Computed values

Calculations on NbTe3 (space group P21/m) with DFT-r2SCAN yield a Fermi velocity (RMS average) of 6.82 10⁵ m/s and a r2SCAN Drude plasma frequency averaged in the layer plane of 4.72 eV.

With DFT-HSE06, we obtain for Ce2FeO5 (space group Pnma) a calculated VBM–CBM gap of 0.3 eV.

Calculations on Ca2ScSbO6 (space group P21/c) with DFT-r2SCAN yield a r2SCAN-BTE κl ∥ a at 300 K of 6.70 W/(m K), a b-axis κl at T = 300 K obtained by solving the BTE with the r²SCAN functional of 6.79 W/(m K), a κL along c at 300 K (r2SCAN-BTE) of 7.19 W/(m K), a mean free path above which phonons carry half of the heat at 300 K (Boltzmann transport, r²SCAN) of 43.9 nm, a lattice contribution to the thermal conductivity at 300 K (directional average, single isotope per element, r2SCAN + BTE) of 6.99 W/(m K) and a four-phonon scattering fraction for heat-carrying modes at 300 K from the Boltzmann transport equation with r2SCAN of 8.8 %.

With DFT-r2SCAN, we obtain for Na2Ga2GeS6 (space group Fdd2) an electronic contribution to the dielectric constant from r2SCAN of 4.28.

With DFT-HSE06, we obtain for GeN3P (space group Cc) a calculated VBM–CBM gap of 5.3 eV.

Calculations on GaO (space group Imm2) with perturbation theory (r²SCAN) yield an electronic relative permittivity εel provided to AMSET of 4.1.

With a learned potential, harmonic, on a structure that the potential relaxed and DFT didn't, we obtain for Sc3SeS2 (space group P63/mmc) a frequency of the softest zone-centre optic mode with a machine-learning interatomic potential (negative when imaginary) of 76 cm^-1, a maximum phonon frequency at Γ from a machine-learned interatomic potential (no NAC) of 342 cm^-1, a minimum phonon frequency over cell-doubling q-points with a machine-learned interatomic potential (negative values denote imaginary frequencies) of 41 cm^-1, a wavenumber of the largest imaginary mode from a machine-learned force field (written as negative, 0 if absent) of 0 cm^-1, a MLIP maximum phonon frequency of 346 cm^-1 and a mean phonon frequency ⟨ω⟩ (MLIP) of 216 cm^-1.

Calculations on SbScTe3 (space group R3m) with r²SCAN+rVV10 yield a lowest optical phonon frequency of 47 cm^-1 and an ω_max(Γ) with LO–TO splitting of 249 cm^-1.

With r²SCAN+rVV10, we obtain for HRbS (space group P21/m) a B0 of 15 GPa.

Calculations on ZnNiGe2O6 (space group C2/c) with Meep, on r²SCAN+U with the gap of HSE06 yield a WGP extinction ratio at 365 nm of 0.0 dB and an optical transmission through the wire-grid polarizer (WGP) at 365 nm of 96 %.

With r²SCAN+rVV10, we obtain for Mn2ORa2Sb2 (space group P63/mmc) a calculated VBM–CBM gap of 1.0 eV.

With ensemble Monte Carlo (on r²SCAN's valleys corrected by HSE06), we obtain for Ag2AlBS4 (space group I-4) an electron drift velocity vd at E = 100 kV/cm of 1.42 10⁷ cm/s.

With the bands' velocities (r²SCAN, with PBEsol's spin-orbit correction), we obtain for C2HfNb2 (space group Immm) a ħω_p (r2SCAN, incl. any SOC correction) of 4.04 eV.

With DFT-r2SCAN, we obtain for a (100)-oriented In5Li2 surface (space group C2/m) a surface formation energy of 0.5 J/m^2.

With DFT-HSE06, we obtain for Ca3O6U (space group R-3) a calculated minimum direct band gap of 4.16 eV.

With DFT-r2SCAN, we obtain for a (21-30)-oriented Co2Ga3Th surface (space group P6/mmm) a surface formation energy of 1.4 J/m^2.